Simulation summary

Mg₇Si₄O₁₆H₂ in No. 5
functional: BEEF-vdW
remark: in the model cell's axes, which needn't be the real crystal's
C11: 234 GPa
C12: 57.4 GPa
C13: 78.1 GPa
C33: 258 GPa
C44: 80.4 GPa
C66: 75.0 GPa

W₅B₂₁ in No. 176
functional: r2SCAN0
remark: perhaps far from converged in the k-mesh; in the model cell's axes, which needn't be the real crystal's
C11: 685 GPa
C12: 110 GPa
C13: 150 GPa
C33: 606 GPa
C44: 281 GPa
C66: 288 GPa

Re₃B in No. 63
functional: rev-vdW-DF2
remark: from a calculation that gave no moduli
C11: 598 GPa
C12: 271 GPa
C13: 266 GPa
C33: 561 GPa
C44: -53.1 GPa
C66: 235 GPa